Q: What does PBEsol on HSE06 geometries give for a defect pair of H at an interstitial site and a N-on-O substitution (H_i–N_O) in rutile tin(IV) oxide (charge +1, spin 1/2, about Cs symmetry, nucleus: Sn with 5 O at 2.02 to 2.24 Å and 1 N at 2.10 Å, 2.1 Å from the atom with the most spin, mean of 2 alike) (remark: a lower, rearranged state exists; the isotropic part lacks core polarization)?
A: The a_iso(¹¹⁹Sn) is 401 MHz and the ¹¹⁹Sn dipolar hyperfine coupling T (A∥ = a_iso + 2T) is 7.84 MHz.

Task: estimate the r2SCAN on HSE06 geometries result for a defect pair of an O self-interstitial and a Sn-on-Si substitution (O_i–Sn_Si) in α-quartz silicon(IV) oxide (charge +2, spin 1, about C1 symmetry, nucleus: Sn with 5 O at 1.88 to 2.39 Å, part of the defect, 3.42 Å from the atom with the most spin) (remark: the isotropic part lacks core polarization).
Answer: a_iso(¹¹⁹Sn) 12.6 MHz and ¹¹⁹Sn dipolar hyperfine coupling T (A∥ = a_iso + 2T) -0.70 MHz